Calculated properties

Be-substituted wurtzite ZnO (25% cation-site substitution) ((0001) film at +2% biaxial strain, one quasi-random Zn36Be12O48 cell, uniform polarization reversal through the layered hexagonal structure) was studied in DFT (LDA) (remark: the same calculation in r2SCAN+rVV10 missed its lab check; real films switch at far lower fields), where its Ec,int from the path's maximum slope, forward direction equals 27.4 MV/cm and its intrinsic Ec from the steepest slope of the path (backward) equals 28.8 MV/cm.

The reaction La-O + NH3 → La-NH2 + H-O of one molecule with one La-O bond in amorphous La2Hf2O7 (at one 2.55 Å bond picked as typical, with the attacked La bonded to 8 O, and the leaving O to 1 Hf and 3 La at angles of 101°, 111° and 115° to the bond) was studied in r2SCAN+rVV10 (remark: a learned potential made the glass; other bonds change too; includes a lasting rearrangement of the glass), where its ΔE_ZPE (free gas + empty glass → pre-reactive complex) equals 0.12 eV.

Within DFT-PBEsol, the band of the wag of NH2 bonded to Hf and Si (the lower in wavenumber of 2 such; one mode per cell) at the reacting site after the step N-H* + N-HfCl3* → (N)2HfCl2* + HCl (earlier: HfCl4 binds at N-H and loses Cl as HCl) on β-Si3N4(0001) with 6.0 NH2 and 6.0 NH per nm² (1.5 nm² cell) (remark: not checked against measurements; another conformer than in r2SCAN+rVV10; the product may have lower forms; less sure, as it couples to atoms that were held; rough, from few k-points) is found to have an IR intensity per cell summed over both in-plane directions of 100 km/mol.

Within DFT-r2SCAN, the O_{As}–Si_{Ga} pair in zinc-blende GaAs (charge +2, Cs symmetry, local vibrational mode: the 2nd highest of 4) is found to have a kinetic energy distribution (KED) fraction for the Si atom in the defect of 0.80, a kinetic energy distribution (KED) fraction for the O atom in the defect of 0.07, a proportion of the vibrational mode's kinetic energy carried by an As neighbour 2.40 Å away from the Si of the defect (greater share of 2 such neighbours) of 0.06, a proportion of the vibrational mode's kinetic energy carried by an As neighbour 2.40 Å away from the Si of the defect (lesser share of 2 such neighbours) of 0.05 and an angle of the mode eigenvector to a ⟨110⟩ axis at the defect's silicon atom of 6 degrees.

Within optB88-vdW//rev-vdW-DF2, the elementary step AlH2(acac)* → AlH2* + acac* over the Co(0001) slab (acac: acetylacetonate) (remark: the same calculation in rev-vdW-DF2 missed its lab check; the path may rise further; only an estimate, as no saddle converged; a reactant or product has no intact minimum) is found to have an activation energy (Ea) relative to the adsorbed reactant state of 0.76 eV and an ETS − E(gas-phase reactant) of -1.07 eV.

An N atom (in H3NSi3; bonded to 3 Si, and to Pt of the surface) of reacted trisilylamine (split into H3NSi3 (on Pt) and 6 × H (on Pt)) on clean (111) surface of platinum (coverage 0.94 per nm²) was studied in RPBE ΔSCF on r2SCAN+rVV10 geometries (remark: not checked against measurements; other products may be lower), where its work-function-corrected N 1s binding energy shift vs. N with 3 bonded Si neighbours in SiH3(NSi2H6) vapour (Φ of the adsorbate-free surface added) equals -1.22 eV.

H2 on Ni-terminated δ-Ni2Si(100) (b < a < c setting) with 11.5 H nm⁻² preadsorbed (1.05 nm² cell) was studied in rev-vdW-DF2 (remark: this method missed its lab check on clean surfaces), where its adsorbate binding energy (negative = attractive) equals -0.27 eV and its change in E_ads with respect to the pristine surface (positive = less strongly bound) equals 0.31 eV.

Within HSE06 on r2SCAN geometries, an O atom (bonded to 3 Ga; 3.38 Å from the defect) at an O vacancy (charge +2; the missing O was bonded to 3 Ga; nearest metals Ga at 1.9 Å, Ga at 2.8 Å, Ga at 2.9 Å, Ga at 3.1 Å and Ga at 3.6 Å) in amorphous gallium-zinc oxide (5:1 Ga:Zn) (remark: such values missed their lab check; a learned potential made the glass; includes a lasting rearrangement of the glass) is found to have an electric quadrupole coupling constant C_Q of the O-17 nucleus of 5.75 MHz.

the gas-phase dissociative ionization e⁻ + SiCl2(OtBu) → SiCl2⁺ + OtBu + 2 e⁻ was studied in CCSD(T)//ωB97X-D3(BJ) (remark: not checked against measurements), where its thermodynamic threshold energy at 0 K equals 12.80 eV.

The reaction Co* + 2 F* + Hhfac(g) → Co vacancy + CoF(hfac)(g) + HF(g) at a top Co atom (originally bonded to 5 F) on CoF2(110) surface (1.25 nm² cell) was studied in HSE06-D3(BJ)//r2SCAN+rVV10 (remark: r2SCAN+rVV10 missed its lab check on which materials etch), where its ΔE_rxn per atom removed (overall reaction) equals 3.43 eV.

Within PBEsol on r2SCAN geometries, an extra Rh atom in amorphous CaMgSi2O6 (mean over cells' lowest sites) (remark: not checked against measurements; a learned potential made the glass) is found to have an ε(3+/2+) − Ev of 1.42 eV and an ε(0/1-) − Ev of 2.29 eV.

Na interstitial in a-Ru46W28N26 (relaxed from the largest voids, mean over sites) was studied in DFT-r2SCAN (remark: this method missed its lab check; a learned potential made the glass; the glass settled further at some sites; other atoms move most in some hops; single hops understate the barrier to diffusion), where its lowest barrier for a single hop equals 1.56 eV and its solution energy at the transition state of the lowest-barrier hop (bulk Na reference) equals 2.02 eV.

Within dielectric-dependent r2SCAN hybrid on r2SCAN geometries, silver interstitial at the 90° Shockley partial in Si (Fd-3m) (Burgers vector 1/6⟨112⟩, line along ⟨110⟩, glide plane (111), core structure: glide set, with the single-period reconstruction, one defect per 15.4 Å of line) (remark: the same calculation in r2SCAN missed its lab check; the clean core has a lower form, which was corrected for) is found to have an Eb to the dislocation (q = +1, Eb > 0 attractive) of 0.99 eV.

Zn/F co-substituted anatase TiO2 with 1 Zn on the Ti sublattice and 2 F on the O sublattice per 16 f.u. (lowest arrangement found, stress-free, space group P-4m2, the ideal anatase cell's axes a ≤ b) was studied in DFT (LDA) (remark: the same calculation in r2SCAN+rVV10 missed its lab check), where its soft-mode wavenumber along a equals 155 cm-1, its frequency of the b-polarised soft phonon equals 155 cm-1, its frequency of the soft mode polarized along c equals 344 cm-1, its soft-mode fraction of the ionic dielectric constant along a equals 0.10, its ratio of the soft-mode dielectric strength to the ionic permittivity along b equals 0.10 and its c-axis soft-mode contribution normalized to the c-axis ionic dielectric constant equals 0.63.

a 2-atom Re cluster on hydroxylated monoclinic HfO2(-111), with 2.3 terminal OH and 2.3 bridging OH per nm² (lowest form found, including any reaction with the surface) was studied in r2SCAN+rVV10 (remark: it reacts with the surface, and a lower structure may well be missing), where its d_min(Re-Re) in the cluster equals 2.22 Å, its nearest-neighbour distance to surface O equals 1.94 Å, its qB(cluster) equals 0.43 e, its sum of the Hirshfeld spin moments of the cluster atoms equals 0.2 μ_B and its adhesion energy of the cluster to the support, without cluster relaxation energy (positive = attractive) equals 4.76 eV.

P_{Zn} in ordered Mg0.5Zn0.5Se (P-4m2) (an ordered alloy) was studied in DD-RSH-CAM, where its nearest-neighbor P-Se distance (charge state +3) equals 2.21 Å, its P dopant offset from the lattice site at q = +3 equals 0.01 Å, its nearest-neighbor P-Se distance (charge state +2) equals 2.33 Å, its P dopant offset from the lattice site at q = +2 equals 0.01 Å, its nearest-neighbor P-Se distance (charge state +1) equals 2.39 Å and its P dopant offset from the lattice site at q = +1 equals 0.10 Å.

layered hexagonal GaN co-doped with 8.33 cat% Ca and 4.17 cat% Nb, held flat (stress-free, one quasi-random Ga42Ca4Nb2N48 cell) was studied in r2SCAN+rVV10, where its mean atomic charge of Ga from Bader analysis equals 1.69 e, its mean atomic charge of Ca from Bader analysis equals 1.43 e, its mean atomic charge of Nb from Bader analysis equals 2.38 e and its mean atomic charge of N from Bader analysis equals -1.69 e.

Within optB86b-vdW on r2SCAN geometries, Cr diffusing by the vacancy mechanism in VN (P-6m2) (on V's site, paired with a vacancy of V) (remark: not checked against measurements; activation energies built on it missed their lab check) is found to have an Em in the (001) plane of 2.78 eV, an upper limit on the migration energy for diffusion in all three dimensions of 2.96 eV and a highest transition-state energy among the impurity hops, referenced to the ground-state impurity–vacancy complex of 2.96 eV.

a freestanding ZrO2 membrane with (001) faces and 6 cation layers, derived from the monoclinic P21/c polymorph (2×1 cell, bare, doped with 2 Al for Zr and 1 O vacancy per 54 Å² cell, dopants in the middle layers) was studied in one-shot HSE06 on r2SCAN+rVV10 orbitals and geometries (remark: not checked against measurements; the doped film is only metastable; the k-mesh can miss a band edge), where its mean ionization potential (IP) of the top and bottom surfaces equals 8.96 eV, its electron affinity referenced to the mean vacuum level of the two surfaces equals 3.43 eV and its calculated energy band gap (counting any surface states) equals 5.5 eV.

the gas-phase formation of Sc(CH3O)2Cl and HCl from Sc(CH3O)Cl2 and CH3OH by protonolysis was studied in ωB97X-D3(BJ), where its newly formed Sc–O bond distance in product 1 equals 1.85 Å, its Sc-O Mayer BO (bond formed, product 1) equals 0.94, its Hirshfeld atomic charge of scandium in product 1 equals 0.79 e, its r(H–Cl) for the bond formed in the second product equals 1.28 Å and its Mayer bond order (MBO) of the newly formed H–Cl bond in the second product equals 0.99.

Within r2SCAN ΔSCF, a Ga atom (neighbours O at 1.82, 1.95, 2.05 and 2.18 Å; H at 1.54 Å; nearest metal Ga at 2.74 Å; 1.54 Å from the defect) at an O vacancy holding one H (charge -1; as H on metal; the missing O was bonded to 1 In and 2 Ga; nearest metals Ga at 1.5 Å, In at 1.6 Å, Ga at 2.3 Å, Ga at 3.3 Å and In at 3.4 Å) in amorphous indium-gallium oxide (1:2 In:Ga) (remark: not checked against measurements; a learned potential made the glass; metals trap two of the electrons, and in HSE06 such forms are almost never as stable as charge +1; without the cell's charged background, about 0.2 eV higher per unit of positive charge) is found to have a Ga 2p chemical shift in binding energy, referenced to the average of all Ga sites in the defect-free film of 0.09 eV.

Within r2SCAN molecular dynamics, one impact of a neutral 50 eV Ar atom on α-quartz SiO2(0001) with 9.7 geminal silanols per nm² after 6.3 OH per nm² were exchanged for Cl (incident along the normal, aimed at a point 0.1 Å from the highest Si atom, on a line that passes 1.97 Å from Cl 2.7 Å above the top and 1.32 Å from H 1.7 Å above the top, slab at 0 K, depths below the host's highest atom, negative above it) (remark: one trajectory, not a mean) is found to have a shortest projectile–atom distance in the 0.8 fs snapshot of 3.69 Å, a shortest projectile–atom distance in the 5 fs snapshot of 3.16 Å, a shortest projectile–atom distance in the 9.2 fs snapshot of 2.68 Å, a shortest projectile–atom distance in the 13.4 fs snapshot of 2.31 Å, a shortest projectile–atom distance in the 17.7 fs snapshot of 2.06 Å and a shortest projectile–atom distance in the 22.1 fs snapshot of 1.87 Å.

H substituting for one Si atom in the outermost layer of the Mo/Si-terminated tetragonal MoSi2(110) surface (H sits at the side of the vacancy, whose formation is included) was studied in BEEF-vdW on rescaled rev-vdW-DF2 geometries (remark: the same calculation in rev-vdW-DF2 missed its lab check on pure metals), where its replacement energy of Si by H, with ½ H2(g) as the H source and solid Si as the Si reservoir equals 0.96 eV and its segregation energy relative to the equivalent site 4.5 Å below the surface (negative if this site is favored) equals -1.54 eV.

Within PBEsol ΔSCF on r2SCAN+rVV10 geometries, a Cl atom (bonded to Ti, and to Ge of the surface) of intact adsorbed TiCl4 on clean Ge(100)-p(2×2) surface with asymmetric dimers (coverage 0.78 per nm²) (remark: its lab check passed, but had no case like this) is found to have an EB(Cl 2p3/2) (adsorbate-free surface E_vac = 0, calibrated to one experimental line) of 203.77 eV.

The Hf_{Y}–v_{Y} pair in bixbyite Y2O3 (charge -2, on the Y site with 6 O at 2.28 Å and the Y site with 6 O at 2.25 to 2.33 Å) was studied in DFT-r2SCAN (remark: such values missed their lab check), where its O 1s EB(defective) − EB(pristine) in the initial-state picture for an atom 3.3 Å from the defect centre equals -1.21 eV, its O 1s EB(defective) − EB(pristine) in the initial-state picture for an atom 3.8 Å from the defect centre equals -0.20 eV, its O 1s EB(defective) − EB(pristine) in the initial-state picture for an atom 4.1 Å from the defect centre equals -1.25 eV and its O 1s EB(defective) − EB(pristine) in the initial-state picture for an atom 4.2 Å from the defect centre equals -1.25 eV.

Ge diffusing by the vacancy mechanism in TiSi (Pnma) (on Si's site, paired with a vacancy of Si, axes b < c < a) was studied in RPBE on r2SCAN geometries (remark: the same calculation in r2SCAN missed its lab check), where its diffusion activation energy at constant vacancy concentration equals 2.68 eV.

the aqueous cleavage of the Si-N bond of Si(NH2)3-N(CH3)SiH3 (a cluster model of SiCN) by HF with H3O⁺ (3 further explicit waters, etchant at 1 mol/L, its parts already together, an alternative to the lowest path found, associative path) was studied in ωB97M-V/SMD//B3LYP-D4 (remark: this method missed its lab check; rough, as a constrained structure stands in for a saddle; ωB97M-V's Si-N barriers are far below those from measured etch rates), where its Δ‡G at 25 °C (greatest increase from the reactants or any preceding local minimum) equals 54.3 kJ mol⁻¹.

Within DFT-PBEsol, the anatase polymorph of TiO2 with 2 Y and 1 Mo incorporated substitutionally at Ti sites for every 16 formula units (lowest arrangement found, stress-free, space group P1) (remark: not checked against measurements) is found to have a lowest Γ-point optical phonon frequency (48-atom cell, no LO-TO splitting) of 59 cm-1 and a highest Γ-point optical phonon frequency (48-atom cell, without LO-TO splitting) of 932 cm-1.

SiH2I2* scission to SiH2I* + I* on Si-terminated PtSi (011) (axis convention b < a < c) precovered by 17.7 Pt nm⁻² (1.58 nm² cell) was studied in RPBE//rev-vdW-DF2 (remark: not checked against measurements; an adsorbed state may be short-lived; it may split as it lands; the surface itself rearranges), where its reaction energy relative to isolated adsorbed species, without coadsorbate interactions equals -1.69 eV.

interstitial oxygen near the interface between amorphous HfO2 and the underlying amorphous InGa3Zn2O8 (5.9 Å into the amorphous InGa3Zn2O8 from interface 1, bonded to 1 Ga + 1 O + 1 Zn at charge 0, bonded to 3 Ga at charge -2, Fermi level at the VBM of amorphous InGa3Zn2O8, against O2 molecules) was studied in HISS (remark: one site in one model; the defect moves or rebonds away from this site; its depth differs with its charge; not checked against measurements), where its formation energy (q = -1) equals 4.19 eV.

Within DFT-HSE06, the Hf_{Al}–v_{N} pair in wurtzite AlN (P63mc) (net spin 1 μB at charge -1 and 0 μB at charge -2) (remark: such values missed their lab check) is found to have an E(q = -1, Req of q = -2) − E(q = -1, Req of q = -1) of 0.65 eV, a Huang-Rhys parameter for charge state -1, from the relaxed geometry of charge state -2 of 11, an effective harmonic phonon energy of the q = -1 potential energy curve in the -1/-2 configuration coordinate diagram of 49 meV, an E(q = -2, Req of q = -1) − E(q = -2, Req of q = -2) of 0.64 eV, a Huang-Rhys parameter for charge state -2, from the relaxed geometry of charge state -1 of 11 and an effective harmonic phonon energy of the q = -2 potential energy curve in the -1/-2 configuration coordinate diagram of 50 meV.

Within DFT-r2SCAN, diamond (Fd-3m) with Tl on 1.56% of the C sites (2.8×10²¹ cm⁻³) (periodic array of neutral dopants, at the undoped r2SCAN lattice, site symmetry -43m) (remark: not checked against measurements) is found to have an average first-shell distance around thallium of 1.923 Å, a Tl off-centering distance of 0.00 Å, a net magnetic moment per dopant of 0.99 μ_B and a mean undoped-host bond length at the substitution site of 1.541 Å.